{"formula": "orthorhombic Si2N2O (disilicon dinitride oxide)", "sg": "Cmc21, no. 36", "case": "Cr-on-Si substitution (Cr_Si), charge -1, spin 3/2, about C1 symmetry, nucleus: N with 2 Si at 1.67 to 1.68 Å and 1 Cr at 1.91 Å, 1.91 Å from the atom with the most spin", "xc": "HSE06", "integrated p spin density inside the atomic PAW sphere [electrons]": -0.005}
{"formula": "monoclinic hafnium oxide", "case": "Ca-S pair (Ca_Hf–S_O), charge +1, spin 1/2, on the O site with 3 Hf at a mean 2.08 Å, about C1 symmetry, nucleus: O with 4 Hf at 2.12 to 2.28 Å, 2.82 Å from the atom with the most spin", "xc": "HSE06", "remark": "this charge is never the stable one", "integrated p spin density inside the atomic PAW sphere [electrons]": 0.008}
{"formula": "corundum (alumina)", "case": "La-Cu pair (La_Al–Cu_i), charge +3, spin 1, about C1 symmetry, nucleus: O with 4 Al at 1.89 to 2.16 Å and 1 Cu at 1.93 Å, 1.93 Å from the atom with the most spin", "xc": "HSE06", "integrated p spin density inside the atomic PAW sphere [electrons]": 0.126}
{"formula": "HfZrO4 (HZO)", "sg": "Pc, no. 7", "case": "F-Ga pair (F_O–Ga_Hf), polar orthorhombic phase, Hf and Zr in alternate (001) planes, charge -1, spin 1/2, on the O site with 2 Hf and 1 Zr at a mean 2.11 Å, about C1 symmetry, nucleus: O with 1 Ga at 1.98 Å, 2 Zr at 2.15 to 2.21 Å and 1 Hf at 2.21 Å, 1.98 Å from the atom with the most spin", "xc": "HSE06", "remark": "this charge is never the stable one", "integrated p spin density inside the atomic PAW sphere [electrons]": 0.036}
{"formula": "c-boron nitride", "case": "Be-Mg pair (Be_B–Mg_B), charge -1, spin 1/2, about Cs symmetry, nucleus: N with 4 B at 1.54 to 1.57 Å, 2.31 Å from the atom with the most spin, mean of 2 alike", "xc": "HSE06", "integrated p spin density inside the atomic PAW sphere [electrons]": 0.046}
{"formula": "wurtzite ZnO", "sg": "P63mc", "case": "Cr on Zn's site, charge +1, spin 3/2, about Cs symmetry, nucleus: O with 1 Cr at 1.91 Å and 3 Zn at 1.99 to 2.04 Å, 1.91 Å from the atom with the most spin, mean of 2 alike", "xc": "HSE06", "integrated p spin density inside the atomic PAW sphere [electrons]": 0.021}
{"formula": "bixbyite In2O3", "sg": "Ia-3", "case": "F on O's site next to Zn on In's site, charge +1, spin 1/2, on the In site with 6 O at a mean 2.19 Å, about C1 symmetry, nucleus: O with 1 Zn at 2.06 Å and 3 In at 2.22 to 2.38 Å, with the most spin", "xc": "HSE06", "integrated p spin density inside the atomic PAW sphere [electrons]": 0.380}
{"formula": "monoclinic ZrO2", "sg": "P21/c", "case": "Al on Zr's site next to F on O's site, charge +1, spin 1/2, on the O site with 3 Zr at a mean 2.09 Å, about C1 symmetry, nucleus: O with 4 Zr at 2.15 to 2.32 Å, 2.55 Å from the atom with the most spin", "xc": "HSE06", "remark": "a lower, rearranged state exists", "integrated p spin density inside the atomic PAW sphere [electrons]": 0.018}
{"formula": "α-quartz silica", "case": "Ir-on-Si substitution (Ir_Si), charge -1, spin 1, about C2 symmetry, nucleus: O with 1 Si at 1.60 Å and 1 Ir at 1.95 Å, 1.95 Å from the atom with the most spin, mean of 2 alike", "xc": "HSE06", "integrated p spin density inside the atomic PAW sphere [electrons]": 0.088}
{"formula": "beta-gallium oxide", "sg": "C2/m, no. 12", "case": "Sn-O pair (Sn_Ga–O_i), charge 0, spin 1/2, on the Ga site with 6 O at a mean 2.00 Å, about C1 symmetry, nucleus: O with 3 Ga at 1.84 to 1.93 Å, 2.15 Å from the atom with the most spin", "xc": "HSE06", "remark": "this charge is never the stable one", "integrated p spin density inside the atomic PAW sphere [electrons]": 0.146}
{"formula": "wurtzite aluminum nitride", "sg": "P63mc, no. 186", "case": "Ga-vacancy pair (Ga_Al–V_N), charge +2, spin 1/2, about Cs symmetry, nucleus: N with 4 Al at 1.84 to 1.92 Å, 3.71 Å from the atom with the most spin, mean of 2 alike", "xc": "HSE06", "integrated p spin density inside the atomic PAW sphere [electrons]": 0.019}
{"formula": "tetragonal ZrSiO4 (zirconium silicate)", "sg": "I41/amd, no. 141", "case": "oxygen–silicon divacancy (V_O–V_Si), charge -3, spin 1/2, about Cs symmetry, nucleus: O with 1 Si at 1.62 Å and 2 Zr at 2.15 to 2.25 Å, 2.15 Å from the atom with the most spin", "xc": "HSE06", "integrated p spin density inside the atomic PAW sphere [electrons]": 0.005}
{"formula": "cubic Y2O3", "sg": "Ia-3", "case": "Zr on Y's site next to a vacancy of Y, charge -1, spin 1/2, on the Y site with 6 O at a mean 2.28 Å and the Y site with 6 O at a mean 2.28 Å, about C1 symmetry, nucleus: O with 3 Y at 2.15 to 2.20 Å, 3.19 Å from the atom with the most spin", "xc": "HSE06", "remark": "this charge is never the stable one", "integrated p spin density inside the atomic PAW sphere [electrons]": 0.021}
{"formula": "alpha-quartz germanium dioxide", "sg": "P3121, no. 152", "case": "Hf-H pair (Hf_Ge–H_i), charge 0, spin 1/2, about C1 symmetry, nucleus: O with 2 Ge at 1.73 to 1.76 Å, 1.76 Å from the atom with the most spin", "xc": "HSE06", "remark": "this charge is never the stable one", "integrated p spin density inside the atomic PAW sphere [electrons]": 0.042}
{"formula": "rutile (titanium dioxide)", "case": "vanadium-on-Ti substitution, charge 0, spin 1/2, about C2v symmetry, nucleus: O with 1 V at 1.73 Å and 2 Ti at 2.11 to 2.12 Å, 1.73 Å from the atom with the most spin", "xc": "HSE06", "remark": "its structure isn't quite that of the measured centre", "integrated p spin density inside the atomic PAW sphere [electrons]": -0.054}
{"formula": "wurtzite GaN", "sg": "P63mc", "case": "Zn on Ga's site next to Zn on Ga's site, charge 0, spin 1, about Cs symmetry, nucleus: N with 2 Ga at 1.93 Å and 2 Zn at 2.06 Å, with the most spin", "xc": "HSE06", "remark": "probably depends on the cell's size", "integrated p spin density inside the atomic PAW sphere [electrons]": 0.416}
{"formula": "β-silicon nitride", "sg": "P63/m, no. 176", "case": "Hf-vacancy pair (Hf_Si–V_N), charge 0, spin 1/2, on the N site with 3 Si at a mean 1.73 Å, about Cs symmetry, nucleus: N with 3 Si at 1.72 to 1.75 Å, 3.52 Å from the atom with the most spin, mean of 2 alike", "xc": "HSE06", "integrated p spin density inside the atomic PAW sphere [electrons]": 0.026}
{"formula": "cubic MgO (magnesium oxide)", "sg": "Fm-3m, no. 225", "case": "Pd-on-Mg substitution (Pd_Mg), charge +1, spin 1/2, about D4h symmetry, nucleus: O with 5 Mg at 2.05 to 2.11 Å and 1 Pd at 2.21 Å, 2.21 Å from the atom with the most spin, mean of 2 alike", "xc": "HSE06", "integrated p spin density inside the atomic PAW sphere [electrons]": 0.128}